According to r2SCAN+rVV10, wurtzite-structure GaN with 50% of its cation sites occupied by Sc ((0001) film at +2% biaxial strain, one quasi-random Ga24Sc24N48 cell) (remark: the same calculation in HSE06 missed its lab check) has a computed band gap (counting any defect levels) of 2.67 eV.
According to harmonic transition-state theory on rev-vdW-DF2, the reaction CH3NH* → CH3* + NH* on Ni-terminated δ-Ni2Si(100) (axes b < a < c) (remark: this method missed its lab check on barriers) has a log10 of the forward rate constant in s⁻¹ (200 °C) of -3.6, a log10 of the forward rate constant in s⁻¹ (300 °C) of -0.6, a log10 of the forward rate constant in s⁻¹ (400 °C) of 1.5 and a log10 of the backward rate constant in s⁻¹ (300 °C, per site at unit coverages) of 1.3.